Simulation summary

The reaction Hf-O + NH3 → Hf-NH2 + H-O of one molecule with one Hf-O bond in vitreous Hf₂Si₂O₅N₂ (at one 2.33 Å bond picked as typical, with the attacked Hf bonded to 5 O and 2 N, and the leaving O to 1 Si and 2 Hf at angles of 87° and 108° to the bond, before the molecule comes) was studied in r²SCAN+rVV10 (remark: a learned potential made the glass), where its Bader charge of the attacked Hf equals 2.57 e and its Bader charge of the leaving O equals -1.49 e.